- AgYSe2 (C2/m), +1% (010) biaxial strain: r²SCAN low-frequency dielectric constant 13.7
- V2LuLaO8 (I-4m2), +1% (001) biaxial strain: HSE calculated lowest direct band-gap energy E_dir 4.654 eV, E_strained − E_unstrained 1.801 meV per atom, average in-plane stress (tensile positive) 2.018 GPa
- Os4Si3Ge (R3), same cell size and shape as V4Si3Ge: GGA-PBEsol calculated band-gap energy 0.43 eV
- NiPt2Ta (I-4m2): GGA-PBEsol c13 210.2 GPa, c33 404.2 GPa, c44 135.6 GPa, direction-averaged Drude plasma frequency 4.314 eV, unscreened plasma energy in the basal plane 4.204 eV, Drude plasma energy ħω_p along the c axis 4.527 eV
- Au2BaGeSe4 (I222): PET-MAD-S 1.6 (machine-learned potential) G_VRH 10.93 GPa, Hill-averaged Young's modulus 29.48 GPa, isotropic Poisson ratio (VRH) 0.349, isotropic aggregate VP 2.627 km s⁻¹, shear sound speed (polycrystalline) 1.265 km s⁻¹, θD^el 139.5 K
- AgCs2Br (P4/mmm): SevenNet-l3i5 (machine-learned potential) formation energy -0.86 eV per atom
- Be2TeO (P-4m2): WC near-Fermi-level density of states (DOS, window half-width ≈ 0.4 eV) 0.142 states/eV per atom
- Sn5Mg (P-62m): OFR2 mean atomic volume 25.2 Å3/atom
- PdTaHfSb3 (I212121): vdW-DF2 near-Fermi-level density of states (DOS, window half-width ≈ 0.4 eV) 0.607 states/eV per atom
- NbSn (P213): GGA-PBEsol electron-phonon coupling constant λ 0.367, electron mean free path at 300 K 5.462 nm
- Al4RuAgCo4 (P2/m): r²SCAN (remark: doubtful) mean atomic volume 13.3 Å3/atom
- Ca2BaI6 (R-3m), same cell size and shape as BaPb2I6: HSE calculated lowest direct band-gap energy E_dir 4.654 eV